Calculated properties

Ni4SbPAs2 (Pmm2), 2 + 2 superlattice by DFT (PBEsol) => mean distance from Sb to its 6 nearest neighbours 2.531 Å